When Ni on Si's site in 4H-SiC (space group P63mc) (4H polytype, charge 0, spin 1, on the hexagonal site of Si, about Cs symmetry) is calculated with PBEsol on HSE06 geometries, the net unpaired spin on all carbon atoms combined is 0.90 electrons, the net unpaired spin on all nickel atoms combined is 0.89 electrons and the net unpaired spin on all silicon atoms combined is 0.21 electrons.